Experiment gives ZnTe (F-43m) a shear modulus of 23.5 GPa and a Young's modulus of 61.1 GPa.
Task: estimate the PET-MAD-S 1.6 (machine-learned potential) result for wurtzite zinc telluride.
Answer: modulus of rigidity (Hill average) 24.05 GPa, Young's modulus (Voigt–Reuss–Hill average) 61.62 GPa, C11 81.39 GPa, C12 33.19 GPa, C13 24.53 GPa and C33 95.07 GPa

Task: estimate the PET-OMat-S (machine-learned potential) result for HfCoSi (space group F-43m) (on the lattice of VCoSi).
Answer: modulus of rigidity (Hill average) 76.08 GPa, Young's modulus (Voigt–Reuss–Hill average) 209.2 GPa, C11 431.4 GPa, C12 201.4 GPa, C44 57.37 GPa and Poisson's ratio from the Hill-averaged bulk and shear moduli 0.375

Q: What does PET-OMat-S (machine-learned potential) give for TiMo2SnS8 (space group C2/m)?
A: The modulus of rigidity (Hill average) is 25.23 GPa, the Young's modulus (Voigt–Reuss–Hill average) is 62.27 GPa, the Poisson's ratio from the Hill-averaged bulk and shear moduli is 0.234, the longitudinal acoustic velocity (polycrystalline average) is 4.241 km s⁻¹, the shear sound speed (polycrystalline) is 2.500 km s⁻¹ and the θD^el is 298.6 K.

Task: estimate the PET-MAD-S 1.6 (machine-learned potential) result for TaWGe2Si2 (space group C2/m).
Answer: modulus of rigidity (Hill average) 140.9 GPa and Young's modulus (Voigt–Reuss–Hill average) 329.3 GPa